Calculated properties

PBEsol ΔSCF on r2SCAN+rVV10 geometries predicts that an O atom (in C9H24HfN3O3; bonded to O and C; accepting 2 H bonds from O) of the adsorbed product of the step O-Hf(NEtMe)3* + O3 → O-Hf(NEtMe)2(NMeCHMe-OOOH)* (earlier: Hf(NEtMe)4 binds at O-H and loses NEtMe as HNEtMe) on α-cristobalite SiO2(101) surface with 4.9 single silanol groups per nm² (coverage = 0.61/nm2) (remark: its lab check passed, but had no case like this; the product may have lower forms; less sure, as electrons probably drifted into a level that the hole pulls down) has an O 1s core-electron binding energy (CEBE) from the adsorbate-free substrate's vacuum level on a scale anchored to one measured line of 538.40 eV and a binding energy offset of the oxygen 1s photoemission peak from the substrate's own peak of 0.46 eV. LAK on r2SCAN geometries gives an O atom (bonded to 2 In and 2 Ga; 2.86 Å from the defect) (the higher in coupling of 2 such) at an O vacancy holding one H (charge -1; as H on metal; the missing O was bonded to 3 In and 1 Zn; nearest metals Zn at 1.5 Å, Zn at 1.7 Å, Zn at 1.8 Å, Zn at 2.4 Å and Zn at 3.2 Å) in non-crystalline InGaZnO4 (remark: such values missed their lab check; a learned potential made the glass; metals trap two of the electrons, and in HSE06 such forms are almost never as stable as charge +1; includes a lasting rearrangement of the glass) a ¹⁷O QCC (C_Q) of 2.14 MHz. r2SCAN+rVV10 gives the reaction MoCl5 → MoCl4* + Cl* at a full inhibitor layer of methanesulfonic acid (bound by MeSO3H → CH3SO3* + ½ H2; 6.1 per nm²), less one molecule per cell, on bare W(110) surface (slab cell with a surface area of 1.48 nm²) (remark: not checked against measurements; from a constrained structure, not a true saddle; the inhibitors move aside, over an unknown barrier) a saddle-point energy relative to the isolated reactants of -0.23 eV, an activation energy from the adsorbed state of 2.14 eV and a ΔE_TS, inhibited minus uninhibited surface, each at its best site of 6.53 eV. HSE06 hybrid DFT predicts that Mo on Ti's site in tetragonal BaTiO3 (space group P4mm) (with the pure elements as reservoirs) (remark: the perfect host is probably unstable at 0 K; a hybrid suits this metal reservoir poorly; not checked against measurements) has a formation energy (E_F = E_g/2) of 2.41 eV, a most stable charge state with the Fermi level at midgap of 2 e, a formation energy at the VBM for charge state +2 of -0.96 eV, a formation energy at the VBM for charge state +1 of 1.42 eV, a formation energy at the VBM for charge state -1 of 6.76 eV and a formation energy at the VBM for charge state -3 of 12.69 eV. DFT-LDA predicts that polar orthorhombic (Pca21) Hf0.5Zr0.5O2 with Y on 6.25% of the cation sites and Ta on 6.25% of the cation sites ((001) film at -2% biaxial strain, one quasi-random Hf14Zr14Y2Ta2O64 cell, single domain, axis 1 the long one and 3 along the polarization as counted from fluorite) (remark: not checked against measurements) has a piezoelectric coefficient e33 of -1.07 C m⁻², a piezoelectric coefficient e31 of -0.68 C m⁻², a piezoelectric coefficient e32 of -1.57 C m⁻², a piezoelectric coefficient e15 of 0.03 C m⁻² and a piezoelectric coefficient e24 of 0.92 C m⁻². rev-vdW-DF2//r2SCAN+rVV10 gives the reaction O-H* + AlEt3 → O-AlEt2* + C2H6 (first ligand exchange) on hydroxylated m-HfO2(-111) with 2.3 terminal and 2.3 bridging OH groups per nm² (lateral cell area of 1.31 nm²) (remark: not checked against measurements) a precursor-state adsorption energy before reaction (negative = bound) of -1.75 eV and a reaction energy at the most stable site found, from separated reactants to separated products of -3.29 eV. rev-vdW-DF2//r2SCAN+rVV10 predicts that the reaction SiH2(NEt2)2 → SiH2(NEt2)2* (between the inhibitors; SiH2(NEt2)2 = bis(diethylamino)silane) at a full inhibitor layer of (dimethylamino)trimethylsilane (bound by SiMe3(NMe2) → SiC5H14N* + ½ H2; 1.9 per nm²) on bare Ru(0001) (1.57 nm² cell) (remark: not checked against measurements; the inhibitors move aside, over an unknown barrier; the top may be a constrained point on the way into the layer) has a saddle-point energy relative to the isolated reactants of 0.22 eV and an activation energy from the adsorbed state of 0.69 eV. r2SCAN meta-GGA gives Si3N4 (space group P63/m) (β-Si3N4-type structure, in tension along [2-1-13], other stresses relaxed) a d(Si–N) of the most stretched bond at tensile strain ε = 0% of 1.729 Å, a d(Si–N) of the most stretched bond at tensile strain ε = 1% of 1.733 Å, a d(Si–N) of the most stretched bond at tensile strain ε = 2.5% of 1.740 Å, a d(Si–N) of the most stretched bond at tensile strain ε = 5% of 1.753 Å, a d(Si–N) of the most stretched bond at tensile strain ε = 7.5% of 1.767 Å and a d(Si–N) of the most stretched bond at tensile strain ε = 10% of 1.785 Å.